DFT results

Q: What does r2SCANh give for trigonal Ag2Hf(PO4)2 (P-3, trigonal) (non-spin-polarized)?
A: The mean atomic volume is 14.4 Å³ per atom.

Task: estimate the PBEsol result for the (302) surface of Ni4B3 (Pnma) (no spin).
Answer: E_surf 2.65 J m⁻²

Task: estimate the r2SCAN result for orthorhombic MgNiSi3 (Cmmm, orthorhombic).
Answer: net spin moment 0.00 Bohr magnetons per atom

Q: What does r2SCAN0 give for orthorhombic Sr23PbHf4O32 (Cmmm, orthorhombic)?
A: The computed band gap is 5.03 eV.

Q: What does r2SCAN give for the (001) surface of ZrPt2In7 (I4/mmm)?
A: The E_surf is 0.94 J m⁻².

Q: What does r2SCAN give for Mn7GaN (P4mm)?
A: The rigidity modulus is 64 GPa and the modulus of elasticity is 154 GPa.

Task: estimate the r2SCAN result for an orthorhombic BaPd3Ag2(201) slab (Cmmm, orthorhombic).
Answer: electron work function 3.69 eV

Task: estimate the HSE06 result for orthorhombic Sr2MgP2 (Cmc21, orthorhombic).
Answer: computed direct band gap 2.21 eV and computed electronic band gap Eg with SOC included 1.96 eV

Task: estimate the r2SCAN+U result for orthorhombic Nd3FeO6 (Cmc21, orthorhombic).
Answer: ΔEf -3.25 eV atom⁻¹

Q: What does r2SCAN+rVV10 give for a tetragonal AgHg2GaSe4(105) slab (I-4, tetragonal)?
A: The E_surf is 0.42 J m⁻².

Q: What does r2SCAN+D4 give for monoclinic GaB15Se16 (Cm, monoclinic)?
A: The ΔEf is -0.22 eV atom⁻¹.

Task: estimate the PBEsol result for tetragonal MgHf4N5 (I4/m, tetragonal).
Answer: mean atomic volume 11.2 Å³ per atom